First-principles data

r²SCAN gives a neutral Al vacancy (8-fold site) in Y2Pt4NiAl3 in P-4m2 (30-atom cell) a mean radial shift ⟨Δr⟩ of the defect's first neighbours (negative if inward) of -0.010 Å and a largest displacement magnitude among host-lattice atoms of 0.099 Å.
r²SCAN predicts that a neutral vacancy on the N sublattice (site 3 of 4) in GaIn6ScN8 in C2/m, No. 12 (periodic cell with 32 atoms) has a mean radial shift ⟨Δr⟩ of the defect's first neighbours (negative if inward) of 0.017 Å and a largest displacement magnitude among host-lattice atoms of 0.118 Å.
r²SCAN predicts that a neutral Al-on-In antisite defect (site 4 of 4) in Al3In5As8 in P222, No. 16 (periodic cell with 32 atoms) has a mean radial shift ⟨Δr⟩ of the defect's first neighbours (negative if inward) of -0.135 Å and a largest displacement magnitude among host-lattice atoms of 0.137 Å.
r²SCAN predicts that a neutral Ru-on-Pt antisite defect in AlCu2Pt4Ru in P4/mmm, No. 123 (periodic cell with 32 atoms) has a mean radial shift ⟨Δr⟩ of the defect's first neighbours (negative if inward) of -0.023 Å and a largest displacement magnitude among host-lattice atoms of 0.090 Å.
r²SCAN predicts that a neutral In-on-Ga antisite defect in Ga2In3Ba3 in P63/mmc, No. 194 (periodic cell with 32 atoms) has a mean radial shift ⟨Δr⟩ of the defect's first neighbours (negative if inward) of 0.090 Å and a largest displacement magnitude among host-lattice atoms of 0.230 Å.
r²SCAN predicts that a neutral vacancy on the Al sublattice in AlTi2 in I4/mmm, No. 139 (periodic cell with 27 atoms) has a mean radial shift ⟨Δr⟩ of the defect's first neighbours (negative if inward) of -0.174 Å and a largest displacement magnitude among host-lattice atoms of 0.188 Å.
r²SCAN gives a neutral Zr vacancy in ZrVPt6 in P4/mmm (32-atom cell) a mean radial shift ⟨Δr⟩ of the defect's first neighbours (negative if inward) of -0.018 Å and a largest displacement magnitude among host-lattice atoms of 0.047 Å.
r²SCAN gives a neutral Ir-on-Mg antisite in MgIrRhAl in F-43m (32-atom cell) a mean radial shift ⟨Δr⟩ of the defect's first neighbours (negative if inward) of -0.015 Å and a largest displacement magnitude among host-lattice atoms of 0.037 Å.
r²SCAN gives a neutral Al vacancy (site 3 of 6) in ScInAl6N8 in P3m1 (48-atom cell) a mean radial shift ⟨Δr⟩ of the defect's first neighbours (negative if inward) of 0.280 Å and a largest displacement magnitude among host-lattice atoms of 0.298 Å.
r²SCAN gives a neutral In-on-Sc antisite defect in Al3InSc2N6 in P-3m1, No. 164 (periodic cell with 48 atoms) a mean radial shift ⟨Δr⟩ of the defect's first neighbours (negative if inward) of 0.044 Å and a largest displacement magnitude among host-lattice atoms of 0.050 Å.
r²SCAN gives a neutral vacancy on the Ga sublattice (site 2 of 2) in AlGa2N3 in P31m, No. 157 (periodic cell with 36 atoms) a mean radial shift ⟨Δr⟩ of the defect's first neighbours (negative if inward) of 0.199 Å and a largest displacement magnitude among host-lattice atoms of 0.209 Å.
PBEsol predicts that a neutral Gd-on-Mn antisite defect in Mn3V4GdO12 in Im-3, No. 204 (periodic cell with 40 atoms) has a mean radial shift ⟨Δr⟩ of the defect's first neighbours (negative if inward) of 0.213 Å and a largest displacement magnitude among host-lattice atoms of 0.219 Å.
r²SCAN gives a neutral Mg-on-Pd antisite defect in Ga3AuPd2Mg3 in P-62m, No. 189 (periodic cell with 27 atoms) a mean radial shift ⟨Δr⟩ of the defect's first neighbours (negative if inward) of 0.141 Å and a largest displacement magnitude among host-lattice atoms of 0.165 Å.
r²SCAN gives a neutral vacancy on the Cu sublattice (site 2 of 3) in Cu5AuPt6 in Immm, No. 71 (periodic cell with 36 atoms) a mean radial shift ⟨Δr⟩ of the defect's first neighbours (negative if inward) of -0.032 Å and a largest displacement magnitude among host-lattice atoms of 0.067 Å.
r²SCAN predicts that a neutral vacancy on the P sublattice (site 4 of 6) in Al4GaInP6 in P3m1, No. 156 (periodic cell with 48 atoms) has a mean radial shift ⟨Δr⟩ of the defect's first neighbours (negative if inward) of -0.141 Å and a largest displacement magnitude among host-lattice atoms of 0.389 Å.
HSE06 gives a neutral O vacancy (site 4 of 8) in Cd4Sn5GeO16 in P-1 (52-atom cell) a mean radial shift ⟨Δr⟩ of the defect's first neighbours (negative if inward) of 0.063 Å and a largest displacement magnitude among host-lattice atoms of 0.429 Å.